Computed values

[r²SCAN+rVV10] alpha-elemental tin (space group Fd-3m), substitutional Se impurity (SeSn), site fraction 1/32 (remark: doubtful: the average over energy may be far from the value at the Fermi level itself, and can even change the other way): density of states N(E) averaged over approximately E_F ± 0.4 eV = 0.173 states/eV per atom